Simulation summary

crystal, space group, system, method, remark, result
Janus monolayer PbSnSe₂ of SnS type with Sn–Se in the top sublayer and Pb–Se in the bottom sublayer, -, "polar input structure, geometry optimized", GGA-PBEsol, not checked against measurements, "armchair-direction cell parameter 4.290 angstrom; lattice parameter in the zigzag direction 4.282 angstrom; thickness between the outermost atomic planes 2.77 angstrom; armchair-axis polar displacement δ of the metal atoms 0.062 angstrom; in-plane polarization P_2D 59 pC/m; electrostatic potential jump across the slab, top minus bottom vacuum -0.489 V"
amorphous In-Ga-Zn oxide (In:Ga:Zn = 10:1:1), -, "Ga atom (neighbours O at 1.83, 1.85 and 1.87 Å; H at 1.64 Å; nearest metal Ga at 2.98 Å; 1.64 Å from the defect) at an O vacancy holding two H (charge +2; as one H on metal and a hydroxyl; the missing O was bonded to 2 Ga and 1 Zn; nearest metals Ga at 1.8 Å, Zn at 1.9 Å, Ga at 2.8 Å, Ga at 3.2 Å and In at 3.5 Å)", LAK ΔSCF on r2SCAN geometries, "not checked against measurements; a learned potential made the glass; without the cell's charged background, about 0.2 eV higher per unit of positive charge", "Ga 2p chemical shift in binding energy, referenced to the average of all Ga sites in the defect-free film 0.02 eV"
Ni₂Si, No. 62, "phosphorus trapped by the nickel vacancy, lowest of the inequivalent Ni sites, P coordinated by 8 Ni, one Si atom relocated from its own site to an Ni site, vacancy formation included, P from PH₃ releasing H₂, removed Ni referenced to the pure element", RPBE on rescaled r2SCAN geometries, not checked against measurements, dissolution energy neglecting zero-point vibrations 2.21 eV; E_sol incl. r2SCAN ZPE 2.04 eV
a single Zr adatom on Ag(100), -, -, transition-state theory on PBEsol with r2SCAN+rVV10's prefactor, "the same calculation in r2SCAN+rVV10 missed its lab check on barriers; the prefactor is assumed, and may be tenfold off", rate constant kex(25 °C) per path for exchange with a surface atom 450000 s⁻¹; rate constant kex(100 °C) per path for exchange with a surface atom 1.1e+07 s⁻¹; rate constant kex(250 °C) per path for exchange with a surface atom 4e+08 s⁻¹; rate constant kex(400 °C) per path for exchange with a surface atom 2.9e+09 s⁻¹
monoclinic HfO₂, -, "C-Sn pair (C_{O}–Sn_{Hf}), on O bonded to 3 Hf at 2.08 Å on average, magnetization 1 μB per cell at charge +3 and 0 μB per cell at charge +2", r²SCAN, "it has rearranged away from the named sites; one charge is never the lowest (negative U); such barriers missed their lab check, and real ones can be far lower", "classical electron capture barrier at charge +3 from the configuration coordinate diagram 0.71 eV; non-radiative electron-capture barrier by Marcus theory, starting from charge state +3 0.75 eV"
Si₃₆F₈O₆₈ model of FSG (SiOF) containing 7 atom % F, -, "one NH3 molecule, at one cell's bottleneck, in a ring of 10 Si and 10 O atoms, centred 2.28 Å from the nearest atom of the undisturbed glass, closest contact H to O 2.07 Å", r2SCAN+rVV10, the glass is a bond-switching model, "jump length across the barrier 3.2 angstrom; maximum net displacement of a glass atom in the jump over the barrier 0.3 angstrom; barrier height of that single hop above the higher of its two minima, at coarser numerical settings 0.22 eV; activation energy for that single hop out of the deeper well (coarser computational settings) 0.53 eV"
bare Al(111), -, "O atom (bonded to C and Al, and to Al of the surface) of intact adsorbed AlMe2(OiPr), coverage 0.91 per nm²", PBEsol ΔSCF on r2SCAN+rVV10 geometries, "its lab check passed, but had no case like this", "O 1s binding energy (referenced to the Fermi level, calibrated to one measured line) 532.30 eV"
Ir(100) with adsorbed OCHCC(O)O, -, -, optB88-vdW//rev-vdW-DF2, the same calculation in rev-vdW-DF2 missed its lab check, "formation energy relative to H₂O(g), CH₄(g) and H₂(g) 3.55 eV"
Hf, No. 194, cobalt on a hafnium site at an I2-type (0001) stacking fault, r²SCAN, not checked against measurements; a lower structure may be missing, "E_seg at the site nearest the fault plane, negative for binding -0.125 eV; segregation energy at the lowest-energy site near the fault (negative = bound) -0.147 eV"
nonpolar o-phase (Pbcn) Hf₀.₅Zr₀.₅O₂ (100) film with 6 layers of metal ions and vacuum on both sides, -, "hkl for a 4.9 × 5.7 × 5.2 Å cell, Hf/Zr planes alternating, 1 × (O → NH) per face per 30 Å²", r2SCAN+rVV10, not checked against measurements; the bare film is only metastable; it may have no barrier to the lower form; only metastable, "ΔE_rxn of the bare slab with NH₃, evolving H₂O, per O exchanged for NH (negative if exothermic) 1.119 eV"
"Ru/Si-terminated CsCl-type RuSi(110) precovered with 14.4 Si per nm², with SiH₂I adsorbed", -, surface cell area 0.97 nm², RPBE//rev-vdW-DF2, the same calculation in rev-vdW-DF2 missed its lab check on clean surfaces; the surface itself rearranges, "formation energy relative to SiH₄(g), HI(g) and H₂(g) -0.69 eV; change in E_ads with respect to the pristine surface (positive = less strongly bound) 0.73 eV"
aqueous cleavage of the Si-O bond of Si(CH=CH2)(CH3)2-OSiH3 (a cluster model of a silylated oxide or low-k film) by H3PO4, -, "with 3 extra water molecules treated explicitly, 1 mol L⁻¹ etchant, direct pathway involving no adduct", ωB97M-V/SMD//B3LYP-D4, this method missed its lab check; the change with temperature is unreliable, Gibbs free energy barrier at 80 °C (largest rise from the reactants or any preceding minimum) 107.5 kJ mol⁻¹; log10(k_Eyring/s⁻¹) per bond at 80 °C with 1 mol/L etchant -3.0; Gibbs free energy barrier at 160 °C (largest rise from the reactants or any preceding minimum) 123.3 kJ mol⁻¹; log10(k_Eyring/s⁻¹) per bond at 160 °C with 1 mol/L etchant -1.9